Within PBEsol+DMFT, cubic TiIrP in #216 (under 2 GPa pressure) is found to have a maximum dynamically screened moment of a d shell in the paramagnetic state of 0.000 Bohr magnetons and a largest unscreened (instantaneous) d-shell local moment of 1.538 Bohr magnetons.

CrS2 in P-3m1 was studied in PBEsol+DMFT, where its maximum dynamically screened moment of a d shell in the paramagnetic state equals 2.376 Bohr magnetons and its largest unscreened (instantaneous) d-shell local moment equals 2.840 Bohr magnetons.

orthorhombic TaRuN2 in #25 was studied in PBEsol+DMFT, where its maximum dynamically screened moment of a d shell in the paramagnetic state equals 0.126 Bohr magnetons, its largest unscreened (instantaneous) d-shell local moment equals 1.559 Bohr magnetons and its quasiparticle mass enhancement 1/Z equals 1.175.

orthorhombic MoCu3 in #47 was studied in PBEsol+DMFT, where its maximum dynamically screened moment of a d shell in the paramagnetic state equals 0.253 Bohr magnetons, its largest unscreened (instantaneous) d-shell local moment equals 1.794 Bohr magnetons and its quasiparticle mass enhancement 1/Z equals 1.147.

Within PBEsol+DMFT, hexagonal Sr2FeAuP2 in #187 (remark: not the ground state) is found to have a maximum dynamically screened moment of a d shell in the paramagnetic state of 2.525 Bohr magnetons and a largest unscreened (instantaneous) d-shell local moment of 2.663 Bohr magnetons.

Within PBEsol+DMFT, HfTiMoCo in P4mm (on the lattice of HfTiMoPt) is found to have a maximum dynamically screened moment of a d shell in the paramagnetic state of 0.377 Bohr magnetons, a largest unscreened (instantaneous) d-shell local moment of 1.774 Bohr magnetons and a quasiparticle mass enhancement 1/Z of 1.400.

Within PBEsol+DMFT, L12 titanium trialuminide is found to have a maximum dynamically screened moment of a d shell in the paramagnetic state of 0.189 Bohr magnetons, a largest unscreened (instantaneous) d-shell local moment of 1.657 Bohr magnetons and a quasiparticle mass enhancement 1/Z of 1.131.

trigonal CoPdNi4 in #156 ([11-20] axis strained uniaxially by -1.2%) was studied in PBEsol+DMFT, where its maximum dynamically screened moment of a d shell in the paramagnetic state equals 1.263 Bohr magnetons, its largest unscreened (instantaneous) d-shell local moment equals 1.778 Bohr magnetons and its quasiparticle mass enhancement 1/Z equals 2.638.

Within PBEsol+DMFT, tetragonal FeCo2Sb in #139 (-1.5% (001) biaxial strain) is found to have a maximum dynamically screened moment of a d shell in the paramagnetic state of 2.315 Bohr magnetons and a largest unscreened (instantaneous) d-shell local moment of 2.567 Bohr magnetons.

hexagonal YNiBi in #194 was studied in PBEsol+DMFT, where its maximum dynamically screened moment of a d shell in the paramagnetic state equals 0.030 Bohr magnetons, its largest unscreened (instantaneous) d-shell local moment equals 0.928 Bohr magnetons and its quasiparticle mass enhancement 1/Z equals 1.084.

HfV3P2 in I4mm (-0.75% biaxial strain in the (110) plane) was studied in PBEsol+DMFT, where its maximum dynamically screened moment of a d shell in the paramagnetic state equals 0.511 Bohr magnetons, its largest unscreened (instantaneous) d-shell local moment equals 1.957 Bohr magnetons and its quasiparticle mass enhancement 1/Z equals 1.308.

Within PBEsol+DMFT, cubic V3P in #223 is found to have a maximum dynamically screened moment of a d shell in the paramagnetic state of 0.120 Bohr magnetons, a largest unscreened (instantaneous) d-shell local moment of 1.833 Bohr magnetons and a quasiparticle mass enhancement 1/Z of 1.236.

W2Mo3C5 in P-6m2 was studied in PBEsol+DMFT, where its maximum dynamically screened moment of a d shell in the paramagnetic state equals 0.072 Bohr magnetons, its largest unscreened (instantaneous) d-shell local moment equals 1.704 Bohr magnetons and its quasiparticle mass enhancement 1/Z equals 1.037.

Within PBEsol+DMFT, trigonal MnNiPdO6 in #149 is found to have a maximum dynamically screened moment of a d shell in the paramagnetic state of 2.898 Bohr magnetons and a largest unscreened (instantaneous) d-shell local moment of 3.112 Bohr magnetons.

Within PBEsol+DMFT, InSnCrF6 in P3 is found to have a maximum dynamically screened moment of a d shell in the paramagnetic state of 2.956 Bohr magnetons and a largest unscreened (instantaneous) d-shell local moment of 3.038 Bohr magnetons.

TaV2S6 in R-3 was studied in PBEsol+DMFT, where its maximum dynamically screened moment of a d shell in the paramagnetic state equals 0.907 Bohr magnetons, its largest unscreened (instantaneous) d-shell local moment equals 1.980 Bohr magnetons and its quasiparticle mass enhancement 1/Z equals 1.817.